Calculated properties

PET-OMAD-S+D3(BJ) (machine-learned potential) run on trigonal Cd4Zn2S3Se3 in No. 156, +4.5% shear strain between [11-20] and [0001] finished: energy relative to the unstrained structure = 2.431 meV per atom, shear stress τ = 0.725 GPa
PBE run on rhombohedral Sc2InAl2N5 in No. 166, -3.6% biaxial strain in the (11-20) plane, other dimensions held finished: mean distance to the closest neighbouring atom = 2.083 Å, shortest Sc–neighbor distance in the first coordination shell = 2.157 Å, distance from scandium to the furthest atom in its first coordination sphere = 2.185 Å
Stillinger-Weber (force field) run on gallium mononitride, +2.4% biaxial strain in the (11-20) plane finished: energy relative to the unstrained structure = 15.71 meV per atom, average in-plane normal stress (+ tensile, − compressive) = 9.013 GPa
PBE run on tetragonal ZrAg2 in No. 139 finished: ρ_calc = 8.839 g/cm^3, mean distance to the closest neighbouring atom = 2.918 Å, a-axis lattice constant = 3.569 Å, unit-cell edge length c = 9.055 Å, mean Zr-site bond distance (CN = 10) = 2.966 Å
PBE run on Ga2NSb in R3m finished: density of electronic states g(E) within roughly 0.2 eV on either side of the Fermi level = 0.310 states/eV per atom
PBEsol run on orthorhombic Fe2Ru3Ni3 in No. 47, +1.2% uniaxial strain along [010] finished: net magnetization = 0.77 μ_B/atom
PBE+D3(BJ) run on rhombohedral In4Au3P7 in No. 160 finished: density of electronic states g(E) within roughly 0.4 eV on either side of the Fermi level = 0.443 states/eV per atom
HSE06 run on chromium phosphorus tetrasulfide, freestanding sheet, +1% biaxial strain in its plane finished: max. atomic spin moment m_s = 2.982 Bohr magnetons